First-principles data

the reaction Al(N(CH3)2)2(acac)* → Al(N(CH3)2)(acac)* + N(CH3)2* on Al/Ru-terminated RuAl(110), acac: acetylacetonate by rev-vdW-DF2 => Al–N distance in the transition state, breaking bond 2.44 Å, ν‡ (magnitude of the imaginary frequency, fixed slab) 184 cm^-1, net Bader charge on the adsorbate in the activated complex -0.79 e, ZPE(TS) − ZPE(reactant state) -0.06 eV
the reaction Al(N(CH3)2)2Cl* → Al(N(CH3)2)Cl* + N(CH3)2* on Al-terminated Ni2Al3(10-11) by rev-vdW-DF2 => Al–N distance in the transition state, breaking bond 3.02 Å, ν‡ (magnitude of the imaginary frequency, fixed slab) 106 cm^-1, net Bader charge on the adsorbate in the activated complex -1.42 e, ZPE(TS) − ZPE(reactant state) -0.07 eV
the reaction AlH2(dmap)* → AlH2* + dmap* on Al/Cu-terminated θ-CuAl2(101), dmap: 1-dimethylamino-2-propoxide by rev-vdW-DF2 (remark: the barrier may be far too high, as the path may not begin at the reactant's lowest pose; DFT didn't follow the whole path) => Al–N distance in the transition state, breaking bond 3.30 Å, ν‡ (magnitude of the imaginary frequency, fixed slab) 23 cm^-1, net Bader charge on the adsorbate in the activated complex -0.64 e, ZPE(TS) − ZPE(reactant state) -0.02 eV